Relaxed structures from a DFT study of Y on Bi's site in BiSbTe3 (P2/m)

They can include metastable forms and reference structures, such as a clean host or a free molecule. Learned potentials proposed many of the starting structures, and made any amorphous part.

A periodic cell (Bi9Sb10Te30Y), relaxed in r2SCAN+rVV10:
50
Lattice="-7.5259 8.6777 0.0044 5.0161 4.3389 10.3884 2.5098 8.6777 -10.3928" pbc="T T T"
Te -4.998 17.34 -10.364
Sb 1.299 10.863 -8.365
Bi -2.535 13.039 -8.358
Te 0.095 8.669 -6.697
Te 3.752 10.823 -6.653
Te 0.084 13.02 -6.699
Te -3.811 15.221 -6.693
Te -1.206 6.506 -3.763
Te -1.217 10.841 -3.772
Te 2.423 8.674 -3.704
Te -5.116 13.021 -3.69
Te 2.417 13.024 -3.696
Te -1.192 15.175 -3.744
Bi 4.993 12.985 -2.054
Sb 1.238 6.488 -1.984
Bi -2.498 8.667 -2.046
Sb -6.293 10.848 -2.023
Sb 1.235 10.82 -1.994
Bi -2.484 13.023 -2.046
Sb 1.26 15.167 -1.95
Bi -2.51 17.328 -2.023
Te 0.018 4.332 -0.006
Te -3.803 6.536 0.018
Te -0.005 8.678 -0.01
Te -3.768 10.815 0.032
Te 3.749 10.848 -0.018
Te 0.009 13.017 -0.012
Te -3.762 15.176 0.001
Te 3.774 15.188 -0.006
Te -0.001 17.357 -0.003
Y -5.035 8.684 1.884
Sb -1.241 6.518 1.994
Bi 2.495 8.685 2.026
Sb -1.229 10.848 2.006
Sb 6.299 10.857 1.994
Bi 2.506 13.037 2.022
Sb -1.245 15.192 1.995
Bi 2.489 4.329 2.054
Te -2.463 8.678 3.611
Te 5.092 8.658 3.681
Te -2.42 12.998 3.699
Te 1.197 6.515 3.756
Te 1.225 10.851 3.756
Te 1.204 15.189 3.757
Te 3.803 6.511 6.624
Te -3.72 10.824 6.618
Te -0.082 8.676 6.704
Te -0.091 13.025 6.685
Bi 2.525 8.653 8.348
Sb -1.274 10.817 8.37

A periodic cell (Bi9Sb10Te30Y, charge +2), relaxed in r2SCAN+rVV10 with forces of up to 0.10 eV/Å left:
50
Lattice="-7.5259 8.6777 0.0044 5.0161 4.3389 10.3884 2.5098 8.6777 -10.3928" pbc="T T T"
Bi -2.415 12.91 -8.484
Sb 1.233 10.743 -8.373
Te -0.076 8.669 -6.682
Te 0.118 12.97 -6.706
Te 3.629 10.069 -6.578
Te -3.857 15.898 -6.55
Te -1.164 6.503 -3.76
Te -1.189 10.874 -3.768
Te -1.197 15.23 -3.797
Te 2.41 12.981 -3.683
Te -5.106 13.092 -3.703
Te 2.328 8.702 -3.467
Bi 5.044 12.94 -2.16
Bi -2.455 8.676 -2.09
Sb -6.283 10.836 -2.053
Bi -2.49 13.058 -2.115
Bi -2.466 17.391 -2.058
Sb 1.207 15.191 -1.96
Sb 1.19 6.45 -1.873
Sb 1.191 10.882 -1.874
Te -3.732 6.447 -0.08
Te 0.003 4.241 0.019
Te -0.005 8.675 0.034
Te -3.709 10.887 -0.032
Te 3.772 10.897 0.03
Te -0.049 13.114 0.022
Te -0.001 17.364 0.041
Te 3.733 6.489 0.092
Te 3.74 15.204 0.067
Y -4.841 8.658 1.594
Bi 2.612 4.458 1.93
Sb -1.171 6.468 2.012
Sb -1.234 10.86 2.034
Sb 6.181 10.963 2.03
Bi 2.483 8.743 2.088
Bi 2.368 13 2.052
Sb -1.193 15.266 2.058
Te -2.444 8.655 3.559
Te 5.121 8.739 3.728
Te -2.43 13.002 3.709
Te 1.238 6.491 3.762
Te 1.175 10.849 3.825
Te 1.219 15.255 3.788
Te 3.856 6.473 6.543
Te -3.708 10.805 6.57
Te -0.075 8.662 6.686
Te -0.071 12.999 6.667
Bi 2.577 8.608 8.254
Sb -1.196 10.82 8.365
Te -2.491 13.005 10.356

A periodic cell (Bi19Sb20Te60Y), relaxed in r2SCAN+rVV10:
100
Lattice="10.0357 4.3389 -10.3972 -2.5098 13.0166 10.3928 12.5419 4.3389 10.384" pbc="T T T"
Te 7.598 4.343 -6.683
Te 11.245 6.455 -6.685
Te 6.335 6.496 -3.751
Te 13.865 6.508 -3.756
Te 9.962 4.336 -3.69
Te 9.955 8.684 -3.679
Bi 5.04 4.354 -2.034
Sb 8.775 6.506 -1.982
Sb 16.292 6.499 -1.985
Bi 12.549 8.677 -2.023
Sb 8.763 10.835 -1.981
Te 3.737 2.136 0.034
Te 7.528 4.342 0
Te 3.76 6.503 0.008
Te 11.289 6.509 0.001
Te 7.523 8.676 0.007
Te 15.05 8.681 0.005
Te 18.817 10.849 -0.003
Te 11.286 10.851 0.003
Te 7.521 13.018 0.009
Te 15.051 13.016 0.003
Te 11.264 15.225 0.03
Te 7.569 17.356 0.031
Y 10.022 17.357 1.887
Bi 10.024 4.341 2.033
Sb 6.279 6.503 1.996
Sb 13.812 6.518 1.996
Bi 2.497 8.674 2.04
Bi 10.02 8.68 2.035
Bi 17.552 8.681 2.029
Sb 6.282 10.849 2
Sb 13.803 10.856 1.994
Sb 21.352 10.858 2.022
Bi 17.548 13.015 2.029
Sb 6.298 15.181 2.02
Sb 13.808 15.204 2.017
Bi 2.485 4.324 2.061
Bi 10.006 13.027 2.051
Te 12.553 17.359 3.627
Te 5.089 4.339 3.706
Te 5.088 8.68 3.7
Te 12.612 8.684 3.697
Te 5.075 13.015 3.699
Te 12.611 13.026 3.704
Te 20.123 13.029 3.691
Te 8.736 15.246 3.708
Te 1.183 6.519 3.766
Te 8.709 6.511 3.763
Te 16.237 6.516 3.761
Te 8.709 10.844 3.765
Te 16.234 10.855 3.761
Te 16.245 15.184 3.754
Te 3.83 6.508 6.647
Te 11.357 6.502 6.633
Te 3.831 10.844 6.638
Te 11.357 10.842 6.635
Te 3.828 15.175 6.638
Te 11.357 15.182 6.626
Te 18.877 15.174 6.635
Te 7.462 4.336 6.711
Te -0.077 8.672 6.709
Te 7.453 8.675 6.709
Te 14.979 8.675 6.697
Te 7.45 13.007 6.709
Te 14.976 13.01 6.699
Te 14.984 17.351 6.707
Bi 10.024 4.337 8.353
Sb 6.271 6.518 8.431
Sb 13.779 6.516 8.377
Bi 2.529 8.66 8.354
Bi 10.045 8.682 8.367
Sb -1.275 10.83 8.394
Sb 13.782 10.847 8.406
Sb 6.266 10.851 8.409
Bi 2.526 13.015 8.353
Bi 10.045 13.02 8.359
Bi 17.562 13.015 8.369
Sb 6.264 15.182 8.404
Sb 13.782 15.185 8.394
Bi 17.564 17.349 8.368
Bi 10.047 17.358 8.357
Te 12.541 8.677 10.396
Te 8.779 10.847 10.395
Te 5.014 13.017 10.397
Te 12.54 13.015 10.393
Te 8.776 15.186 10.393
Te 16.303 15.184 10.393
Te 12.538 17.355 10.392
Te 16.299 19.528 10.388
Sb 11.299 10.851 12.389
Bi 7.511 13.019 12.427
Sb 3.77 15.171 12.409
Sb 11.297 15.189 12.39
Bi 15.037 17.359 12.421
Te 10.101 13.022 14.088
Te 13.727 15.193 14.15
Te 10.104 17.362 14.087
Te 6.205 15.199 14.152
Te 8.845 15.177 17.029
Te 12.468 17.35 17.088

A periodic cell (Bi9Sb10Te30Y), relaxed in HSE06:
50
Lattice="-7.5259 8.6777 0.0044 5.0161 4.3389 10.3884 2.5098 8.6777 -10.3928" pbc="T T T"
Te -4.995 17.34 -10.356
Sb 1.304 10.872 -8.369
Bi -2.538 13.044 -8.371
Te 0.103 8.672 -6.733
Te 3.742 10.82 -6.691
Te 0.079 13.023 -6.732
Te -3.811 15.226 -6.737
Te -1.201 6.506 -3.725
Te 2.416 8.674 -3.669
Te -1.21 10.836 -3.732
Te -5.127 13.011 -3.654
Te 2.42 13.025 -3.66
Te -1.192 15.164 -3.695
Sb 1.239 6.483 -1.98
Bi -2.498 8.665 -2.035
Sb -6.29 10.841 -2.015
Sb 1.241 10.815 -1.987
Bi -2.483 13.018 -2.036
Bi 4.989 12.983 -2.042
Bi -2.513 17.325 -2.01
Sb 1.264 15.162 -1.941
Te 0.015 4.333 -0.011
Te -3.805 6.542 0.024
Te -0.004 8.679 -0.013
Te -3.771 10.812 0.036
Te 3.748 10.847 -0.023
Te 0.011 13.018 -0.019
Te -3.761 15.177 -0.003
Te 3.764 15.186 -0.013
Te -0.001 17.353 -0.003
Y -5.034 8.688 1.864
Bi 2.485 4.326 2.038
Sb -1.242 6.528 1.997
Bi 2.498 8.69 2.016
Sb -1.235 10.853 2.006
Sb 6.304 10.864 1.992
Bi 2.505 13.037 2.009
Sb -1.248 15.196 1.992
Te -2.46 8.685 3.574
Te 1.197 6.516 3.715
Te 5.096 8.654 3.65
Te 1.219 10.856 3.719
Te -2.422 12.995 3.666
Te 1.198 15.184 3.717
Te 3.811 6.511 6.66
Te -0.078 8.68 6.743
Te -3.713 10.826 6.66
Te -0.09 13.027 6.712
Bi 2.527 8.647 8.356
Sb -1.269 10.819 8.372

A periodic cell (Bi9Sb10Te30Y, charge +2), relaxed in HSE06:
50
Lattice="-7.5259 8.6777 0.0044 5.0161 4.3389 10.3884 2.5098 8.6777 -10.3928" pbc="T T T"
Bi -2.393 12.884 -8.509
Sb 1.227 10.731 -8.38
Te -0.083 8.665 -6.713
Te 0.129 12.959 -6.74
Te 3.603 10.051 -6.582
Te -3.894 15.946 -6.574
Te -1.191 15.229 -3.753
Te -1.155 6.503 -3.737
Te -1.178 10.869 -3.733
Te -5.12 13.074 -3.663
Te 2.411 12.99 -3.631
Te 2.341 8.698 -3.447
Bi 5.05 12.933 -2.154
Bi -2.454 8.669 -2.079
Bi -2.493 13.048 -2.112
Sb -6.285 10.826 -2.039
Sb 1.201 15.193 -1.953
Bi -2.458 17.394 -2.05
Sb 1.192 6.449 -1.875
Sb 1.198 10.869 -1.881
Te -3.744 6.452 -0.079
Te 0 4.238 0.011
Te -0.001 8.674 0.03
Te -3.711 10.884 -0.029
Te 3.775 10.893 0.03
Te -0.047 13.114 0.012
Te 0.006 17.358 0.043
Te 3.727 6.487 0.089
Te 3.741 15.207 0.068
Y -4.854 8.664 1.587
Bi 2.632 4.482 1.909
Sb -1.169 6.472 2.016
Sb -1.24 10.863 2.043
Sb 6.164 10.975 2.021
Bi 2.361 12.998 2.037
Bi 2.483 8.751 2.076
Sb -1.187 15.277 2.05
Te -2.459 8.655 3.522
Te 1.239 6.506 3.725
Te 5.119 8.746 3.702
Te -2.422 13.008 3.687
Te 1.174 10.851 3.797
Te 1.219 15.242 3.75
Te 3.861 6.471 6.573
Te -3.71 10.801 6.607
Te -0.065 8.676 6.72
Te -0.076 12.993 6.69
Bi 2.587 8.613 8.26
Sb -1.187 10.82 8.368
Te -2.483 13.011 10.362

A periodic cell (Bi9Sb10Te30Y), relaxed in DD-RSH-CAM:
50
Lattice="-7.5259 8.6777 0.0044 5.0161 4.3389 10.3884 2.5098 8.6777 -10.3928" pbc="T T T"
Te -4.994 17.339 -10.358
Sb 1.307 10.867 -8.364
Bi -2.534 13.045 -8.359
Te 0.105 8.669 -6.708
Te 3.756 10.81 -6.664
Te 0.082 13.018 -6.707
Te -3.804 15.235 -6.715
Te -1.205 6.508 -3.754
Te -1.216 10.837 -3.762
Te 2.415 8.677 -3.693
Te -5.13 13.014 -3.678
Te 2.417 13.027 -3.685
Te -1.194 15.164 -3.722
Bi 4.989 12.986 -2.054
Sb 1.239 6.486 -1.986
Bi -2.501 8.666 -2.046
Sb -6.293 10.844 -2.02
Sb 1.24 10.82 -1.993
Bi -2.488 13.017 -2.048
Bi -2.513 17.326 -2.023
Sb 1.263 15.165 -1.948
Te 0.015 4.333 -0.009
Te -3.808 6.543 0.024
Te -0.005 8.679 -0.011
Te -3.77 10.811 0.036
Te 3.748 10.848 -0.02
Te 0.01 13.016 -0.017
Te -3.761 15.175 -0.001
Te 3.767 15.188 -0.009
Te 0 17.354 -0.003
Y -5.034 8.688 1.875
Sb -1.243 6.524 2.002
Bi 2.499 8.688 2.029
Sb -1.234 10.852 2.009
Sb 6.303 10.861 1.996
Bi 2.508 13.036 2.022
Sb -1.246 15.192 1.997
Bi 2.488 4.324 2.052
Te -2.469 8.685 3.589
Te 1.198 6.515 3.745
Te 5.099 8.653 3.675
Te 1.221 10.854 3.749
Te -2.419 12.993 3.691
Te 1.203 15.185 3.747
Te 3.807 6.512 6.631
Te -3.716 10.826 6.63
Te -0.079 8.679 6.72
Te -0.093 13.03 6.688
Bi 2.524 8.65 8.345
Sb -1.269 10.821 8.367

A periodic cell (Bi9Sb10Te30Y, charge +2), relaxed in DD-RSH-CAM:
50
Lattice="-7.5259 8.6777 0.0044 5.0161 4.3389 10.3884 2.5098 8.6777 -10.3928" pbc="T T T"
Bi -2.402 12.903 -8.489
Sb 1.231 10.738 -8.375
Te -0.071 8.664 -6.69
Te 0.125 12.962 -6.716
Te 3.617 10.053 -6.571
Te -3.87 15.927 -6.555
Te -1.159 6.503 -3.761
Te -1.186 10.873 -3.762
Te -1.195 15.228 -3.783
Te 2.407 12.984 -3.656
Te -5.123 13.082 -3.687
Te 2.334 8.703 -3.472
Bi 5.048 12.939 -2.164
Bi -2.457 8.671 -2.093
Bi -2.496 13.053 -2.122
Bi -2.464 17.39 -2.06
Sb -6.285 10.828 -2.049
Sb 1.204 15.195 -1.96
Sb 1.192 6.453 -1.876
Sb 1.194 10.872 -1.881
Te -3.742 6.452 -0.082
Te 0 4.24 0.013
Te -0.002 8.675 0.034
Te -3.709 10.883 -0.029
Te 3.774 10.895 0.028
Te -0.049 13.113 0.014
Te 0.004 17.358 0.042
Te 3.729 6.489 0.092
Te 3.74 15.206 0.069
Y -4.849 8.66 1.594
Bi 2.622 4.466 1.927
Sb -1.172 6.47 2.02
Sb -1.237 10.861 2.047
Sb 6.177 10.969 2.029
Bi 2.488 8.746 2.088
Bi 2.37 13.001 2.051
Sb -1.19 15.271 2.058
Te -2.465 8.654 3.539
Te 5.125 8.743 3.727
Te -2.426 13.002 3.711
Te 1.242 6.499 3.754
Te 1.178 10.849 3.825
Te 1.223 15.249 3.78
Te 3.86 6.475 6.542
Te -3.709 10.8 6.581
Te -0.067 8.675 6.698
Te -0.08 12.997 6.665
Bi 2.58 8.608 8.251
Sb -1.193 10.823 8.363
Te -2.482 13.01 10.361
